Computed values

one P atom on free-standing monolayer 1H-WS2 with two S vacancies, one in each face and as close as they can be | transition-state theory on r2SCAN+rVV10 (remark: not checked against measurements; bonds of the sheet break open; only between two bound sites, not for getting free; leaving the opening costs more; rough, by a factor of ten or more; no tunnelling) | log10 of the hopping rate in 1/s over the barrier through the sheet, from the landing position at 25 °C: -28.2 | log10 of the prefactor for crossing the barrier through the sheet in s⁻¹, from where it lands, 25 °C: 12.7 | log10 of the hopping rate in 1/s over the barrier through the sheet, from the landing position at 400 °C: -5.4 | log10 of the prefactor for crossing the barrier through the sheet in s⁻¹, from where it lands, 400 °C: 12.8
one O atom on free-standing graphene with a single C vacancy whose 3 rim atoms are replaced by N | transition-state theory on r2SCAN+rVV10 (remark: not checked against measurements; bonds of the sheet break open; rough, by a factor of ten or more; no tunnelling) | log10 of the hopping rate in 1/s over the barrier through the sheet, from the landing position at 25 °C: -29.8 | log10 of the prefactor for crossing the barrier through the sheet in s⁻¹, from where it lands, 25 °C: 12.3 | log10 of the hopping rate in 1/s over the barrier through the sheet, from the landing position at 400 °C: -6.2 | log10 of the prefactor for crossing the barrier through the sheet in s⁻¹, from where it lands, 400 °C: 12.5
single O2 molecule on a suspended h-BN monolayer with a two-ring decavacancy whose 8 edge atoms are each saturated by a single H, relaxed defect not equivalent on both faces, the upper face chosen by convention | transition-state theory on HSE06-D3(BJ) on r2SCAN+rVV10 geometries (remark: not checked against measurements; the molecule can also react with the sheet; rough, by a factor of ten or more; no tunnelling) | log10 of the crossing frequency in s⁻¹ through a single pore from the gas at 1 bar, 25 °C: 2.5 | log10 of the crossing frequency in s⁻¹ through a single pore from the gas at 1 bar, 400 °C: 4.9
one F atom on free-standing graphene with a single C vacancy whose 3 rim atoms are replaced by N | transition-state theory on HSE06-D3(BJ) on r2SCAN+rVV10 geometries (remark: not checked against measurements; the atom probably desorbs more easily than it passes; rough, by a factor of ten or more; no tunnelling) | log10 of the hopping rate in 1/s over the barrier through the sheet, from the landing position at 25 °C: -54.6 | log10 of the hopping rate in 1/s over the barrier through the sheet, from the landing position at 400 °C: -17.2